Relaxed structures from a DFT study of F on C's site next to Sc on Si's site in SiC (P63mc); 4H polytype

They can include metastable forms, forms that only their symmetry keeps from distorting, and reference structures, such as a clean host or a free molecule. Many lattices were held, and may come from another functional. Learned potentials proposed many of the starting structures, and made any amorphous part.

A supercell with the defect (47 C, 1 F, 1 Sc and 47 Si atoms), relaxed in r2SCAN:
96
Lattice="9.2337 5.3311 0 -9.2337 5.3311 0 0 5.3311 10.0772" pbc="T T T"
Si -9.227 5.337 0.011
Si -3.096 5.327 0.004
Si 0.037 5.318 0.023
Si 6.164 5.309 0.003
Si -4.607 7.995 0.019
Si 1.567 7.986 0.037
Si -1.525 7.987 0.076
C -1.543 2.675 1.888
C 1.552 2.667 1.869
C -6.165 5.33 1.889
C -3.107 5.349 1.874
C 0.035 5.338 1.887
C 3.085 5.324 1.884
C 6.156 5.328 1.886
C -4.638 7.992 1.91
C -1.518 7.988 1.948
C 1.544 7.99 1.915
C 4.596 8.003 1.856
C -0.001 10.657 1.888
Si -1.541 4.505 2.438
Si 6.106 7.09 2.446
Si 0.035 1.762 2.461
Si -4.627 4.443 2.512
Si 1.552 4.435 2.52
Si 4.619 4.441 2.525
Si -6.158 7.104 2.53
Si -3.088 7.124 2.525
Si 3.074 7.098 2.515
Si -1.539 9.777 2.531
Si 1.539 9.77 2.528
Si 0.012 7.103 2.552
C -1.551 4.507 4.295
C 6.102 7.101 4.308
C 0.012 12.436 4.343
C 1.537 4.435 4.414
C -6.168 7.11 4.425
C -3.09 7.135 4.401
C -0.004 7.094 4.443
C 3.056 7.1 4.393
C -4.612 9.789 4.426
C -1.539 9.786 4.423
C 1.529 9.776 4.424
C 4.607 9.777 4.402
Si 7.665 8.023 4.51
Si -0.01 5.308 5.037
Si 3.072 5.333 5.041
Si -3.093 5.365 5.015
Si -7.707 8 5.036
Si -4.623 8.013 5.044
Si -1.545 8.003 5.043
Si 1.528 7.991 5.048
Si 4.581 7.995 5.016
Si -3.067 10.691 5.035
Si -0.009 10.674 5.038
Si 3.074 10.663 5.044
F 7.569 8.111 6.135
C -0.049 5.247 6.938
C -3.073 5.466 6.863
C 4.496 7.924 6.86
C -4.623 8.034 6.929
C -1.528 8.026 6.929
C 1.505 7.982 6.932
C -6.178 10.638 6.926
C -3.036 10.747 6.938
C 0.028 10.674 6.933
C 3.092 10.654 6.926
C 1.541 13.3 6.929
Si -1.555 6.24 7.547
Sc 6.303 8.789 7.533
Si 3.075 8.865 7.543
Si -4.648 11.556 7.547
Si 4.635 11.564 7.54
Si 1.514 6.189 7.555
Si -6.161 8.884 7.555
Si -3.066 8.923 7.553
Si 0.002 8.889 7.556
Si 1.571 11.536 7.563
Si -1.432 11.543 7.711
Si 0.064 14.129 7.71
C 1.538 6.216 9.448
C -6.157 8.884 9.448
C -3.076 8.891 9.447
C 3.091 8.881 9.442
C 4.63 11.546 9.442
C -4.622 11.552 9.447
C -1.535 6.218 9.451
C 0.011 8.886 9.452
C 1.554 11.552 9.456
C 6.18 8.861 9.629
C -1.52 11.515 9.559
C 0.037 14.215 9.556
Si -4.618 7.993 10.05
Si -1.535 7.998 10.059
Si 1.557 7.996 10.057
Si -6.157 10.661 10.072
Si 3.096 10.653 10.066

A supercell with the defect (47 C, 1 F, 1 Sc and 47 Si atoms), relaxed in HSE06:
96
Lattice="9.2337 5.3311 0 -9.2337 5.3311 0 0 5.3311 10.0772" pbc="T T T"
Si -9.227 5.337 0.01
Si -3.096 5.328 0.003
Si 0.038 5.318 0.023
Si 6.164 5.309 0.003
Si -4.608 7.995 0.02
Si 1.567 7.986 0.038
Si -1.524 7.986 0.078
C -1.543 2.675 1.889
C 1.552 2.666 1.868
C -6.165 5.33 1.889
C -3.108 5.349 1.874
C 0.035 5.338 1.887
C 3.085 5.324 1.883
C 6.156 5.328 1.886
C -4.638 7.993 1.911
C 1.544 7.99 1.916
C 4.595 8.003 1.856
C -0.001 10.657 1.889
C -1.518 7.988 1.95
Si -1.541 4.505 2.436
Si 6.106 7.09 2.445
Si 0.035 1.762 2.461
Si -4.627 4.443 2.512
Si 1.552 4.435 2.52
Si 4.62 4.441 2.525
Si -6.158 7.103 2.53
Si -3.088 7.125 2.524
Si 3.074 7.097 2.514
Si -1.54 9.777 2.531
Si 1.539 9.77 2.528
Si 0.013 7.102 2.553
C -1.552 4.508 4.294
C 6.101 7.101 4.308
C 0.012 12.436 4.343
C 1.537 4.435 4.414
C -6.168 7.11 4.425
C -3.091 7.136 4.4
C -0.004 7.093 4.444
C 3.055 7.099 4.392
C -4.612 9.79 4.426
C -1.539 9.786 4.424
C 1.53 9.776 4.424
C 4.607 9.776 4.402
Si 7.664 8.024 4.511
Si -0.01 5.307 5.037
Si 3.072 5.333 5.04
Si -3.094 5.368 5.012
Si -7.706 7.999 5.035
Si -4.623 8.014 5.043
Si -1.545 8.003 5.043
Si 1.528 7.991 5.047
Si 4.579 7.994 5.014
Si -3.067 10.691 5.035
Si -0.008 10.674 5.037
Si 3.074 10.663 5.043
F 7.566 8.113 6.136
C -0.051 5.243 6.94
C -3.073 5.467 6.862
C 4.495 7.923 6.86
C -4.623 8.036 6.929
C -1.528 8.027 6.929
C 1.504 7.981 6.932
C -6.179 10.637 6.926
C 0.029 10.674 6.933
C 3.093 10.653 6.926
C -3.032 10.751 6.94
C 1.542 13.298 6.929
Si -1.555 6.242 7.546
Sc 6.3 8.791 7.533
Si 3.073 8.863 7.542
Si -4.65 11.555 7.546
Si 4.636 11.567 7.539
Si 1.512 6.187 7.555
Si -6.162 8.884 7.555
Si -3.065 8.926 7.553
Si 0.002 8.89 7.556
Si 1.573 11.535 7.563
Si -1.426 11.545 7.713
Si 0.065 14.123 7.711
C 1.537 6.215 9.448
C -6.157 8.884 9.448
C -3.076 8.891 9.447
C 3.091 8.88 9.441
C 4.63 11.546 9.442
C -4.623 11.552 9.446
C -1.535 6.218 9.451
C 0.011 8.886 9.453
C 1.555 11.552 9.455
C 6.181 8.86 9.629
C -1.519 11.516 9.561
C 0.036 14.214 9.557
Si -4.618 7.994 10.049
Si -1.535 7.998 10.059
Si 1.557 7.996 10.056
Si -6.157 10.661 10.072
Si 3.096 10.653 10.065

A supercell with the defect (47 C, 1 F, 1 Sc and 47 Si atoms), relaxed in PBEsol:
96
Lattice="9.2337 5.3311 0 -9.2337 5.3311 0 0 5.3311 10.0772" pbc="T T T"
Si -9.228 5.338 0.01
Si -3.099 5.327 0.004
Si 0.038 5.318 0.023
Si -4.608 7.995 0.013
Si 1.567 7.986 0.038
Si -1.525 7.986 0.07
C -1.543 2.676 1.894
C 1.554 2.668 1.866
C -6.167 5.33 1.889
C -3.11 5.349 1.875
C 0.036 5.339 1.889
C 3.085 5.325 1.884
C 6.156 5.326 1.883
C -4.638 7.993 1.906
C -1.519 7.988 1.947
C 1.544 7.99 1.917
C 4.594 8.005 1.857
C -0.002 10.655 1.887
Si -1.542 4.507 2.437
Si 6.106 7.09 2.446
Si 0.038 1.761 2.458
Si -4.629 4.444 2.514
Si 1.552 4.436 2.522
Si 4.62 4.44 2.524
Si -6.157 7.104 2.529
Si -3.089 7.125 2.524
Si 3.075 7.097 2.516
Si -1.541 9.777 2.53
Si 1.538 9.77 2.528
Si 0.012 7.103 2.554
C -1.552 4.51 4.301
C 6.101 7.101 4.315
C 0.019 12.432 4.337
C 1.537 4.436 4.415
C -6.167 7.111 4.425
C -3.091 7.134 4.401
C -0.004 7.094 4.445
C 3.057 7.1 4.395
C -4.612 9.789 4.425
C -1.54 9.785 4.423
C 1.53 9.775 4.424
C 4.607 9.777 4.403
Si 7.671 8.021 4.499
Si -0.009 5.31 5.04
Si 3.073 5.333 5.041
Si -3.094 5.364 5.016
Si -7.706 7.999 5.035
Si -4.624 8.013 5.044
Si -1.545 8.003 5.044
Si 1.529 7.992 5.049
Si 4.582 7.997 5.018
Si -3.068 10.689 5.038
Si -0.008 10.674 5.037
Si 3.073 10.664 5.044
F 7.62 8.088 6.152
C -0.049 5.249 6.94
C -3.074 5.458 6.868
C 4.501 7.928 6.865
C -4.625 8.032 6.93
C -1.53 8.026 6.93
C 1.505 7.984 6.934
C -6.179 10.639 6.926
C -3.037 10.746 6.94
C 0.023 10.678 6.932
C 3.089 10.656 6.927
C 1.536 13.301 6.927
Si -1.555 6.241 7.549
Sc 6.312 8.783 7.518
Si 3.073 8.868 7.545
Si -4.649 11.555 7.548
Si 4.632 11.564 7.542
Si 1.512 6.191 7.555
Si -6.165 8.883 7.555
Si -3.068 8.924 7.553
Si 0 8.893 7.557
Si 1.567 11.538 7.563
Si -1.44 11.542 7.711
Si 0.061 14.136 7.709
C 1.537 6.217 9.448
C -6.159 8.884 9.447
C -3.078 8.89 9.448
C 3.09 8.882 9.441
C 4.628 11.547 9.443
C -4.625 11.552 9.446
C -1.535 6.22 9.452
C 0.01 8.886 9.453
C 1.553 11.553 9.455
C 6.18 8.861 9.611
C -1.522 11.514 9.562
C 0.036 14.215 9.557
Si -4.62 7.994 10.05
Si -1.536 8 10.06
Si 1.556 7.997 10.055
Si 6.163 10.641 10.073
Si -6.159 10.66 10.072
Si 3.095 10.654 10.066

A supercell with the defect (47 C, 1 F, 1 Sc and 47 Si atoms), relaxed in RPBE:
96
Lattice="9.2337 5.3311 0 -9.2337 5.3311 0 0 5.3311 10.0772" pbc="T T T"
Si -9.228 5.338 0.009
Si -3.099 5.327 0.005
Si 0.038 5.318 0.024
Si -4.608 7.995 0.014
Si 1.568 7.985 0.039
Si -1.525 7.986 0.072
C -1.543 2.675 1.895
C 1.555 2.669 1.865
C -6.167 5.33 1.889
C -3.111 5.35 1.876
C 0.036 5.339 1.89
C 3.085 5.325 1.884
C 6.156 5.326 1.884
C -4.638 7.993 1.908
C -1.519 7.988 1.949
C 1.543 7.99 1.917
C 4.594 8.005 1.856
C -0.002 10.654 1.886
Si -1.542 4.508 2.437
Si 6.104 7.089 2.446
Si 0.041 1.76 2.455
Si -4.629 4.443 2.514
Si 1.552 4.435 2.522
Si 4.619 4.441 2.525
Si -6.158 7.104 2.53
Si -3.089 7.125 2.525
Si 3.074 7.097 2.516
Si -1.541 9.777 2.531
Si 1.538 9.769 2.529
Si 0.012 7.103 2.555
C -1.553 4.511 4.301
C 6.099 7.101 4.314
C 0.023 12.43 4.331
C 1.537 4.436 4.415
C -6.166 7.111 4.425
C -3.091 7.136 4.401
C -0.005 7.094 4.446
C 3.055 7.1 4.394
C -4.612 9.79 4.426
C -1.54 9.786 4.423
C 1.529 9.775 4.424
C 4.606 9.777 4.403
Si 7.673 8.02 4.486
Si -0.01 5.309 5.041
Si 3.072 5.333 5.042
Si -3.095 5.366 5.015
Si -7.706 7.999 5.034
Si -4.624 8.014 5.045
Si -1.546 8.004 5.044
Si 1.529 7.992 5.049
Si 4.58 7.996 5.017
Si -3.068 10.69 5.038
Si -0.008 10.675 5.035
Si 3.073 10.664 5.044
F 7.639 8.073 6.144
C -0.052 5.245 6.942
C -3.074 5.462 6.866
C 4.498 7.927 6.863
C -4.625 8.035 6.931
C -1.53 8.028 6.93
C 1.503 7.984 6.934
C -6.18 10.639 6.926
C 0.023 10.68 6.931
C 3.09 10.656 6.927
C -3.034 10.751 6.942
C 1.534 13.301 6.926
Si -1.555 6.242 7.549
Sc 6.315 8.782 7.52
Si 3.073 8.867 7.544
Si -4.65 11.555 7.548
Si 4.632 11.566 7.541
Si 1.51 6.189 7.555
Si -6.167 8.884 7.555
Si -3.068 8.927 7.554
Si -0.001 8.895 7.557
Si 1.568 11.538 7.563
Si -1.435 11.55 7.716
Si 0.057 14.127 7.713
C 1.537 6.217 9.448
C -6.159 8.884 9.448
C -3.078 8.891 9.448
C 3.091 8.882 9.44
C 4.629 11.546 9.442
C -4.625 11.552 9.446
C -1.536 6.22 9.452
C 0.01 8.887 9.453
C 1.553 11.553 9.456
C 6.18 8.861 9.615
C -1.522 11.514 9.566
C 0.036 14.215 9.56
Si -4.62 7.994 10.049
Si -1.536 8 10.06
Si 1.557 7.997 10.054
Si 6.163 10.641 10.075
Si -6.159 10.661 10.072
Si 3.095 10.654 10.066
